Simulation summary

| Formula | Symmetry | Case | Method | Result |
|---|---|---|---|---|
| orthorhombic Cu6InGe | Pmm2, No. 25 | - | DFT-r2SCAN | ΔHf 0.0 eV atom⁻¹ |
| orthorhombic La2HfSe5 | Pnma, No. 62 | - | DFT-HSE06 | computed smallest direct band-gap energy Eg,dir 1.42 eV; computed fundamental gap including spin–orbit effects 1.31 eV |
| tetragonal Ni6InSi (113) | P4/mmm, No. 123 | non-spin-polarized | DFT (LDA) | surface energy σ 2.1 J m-2 |
| orthorhombic Th2Fe3B6 | Cmmm, No. 65 | - | DFT-r2SCAN | ΔHf -0.4 eV atom⁻¹ |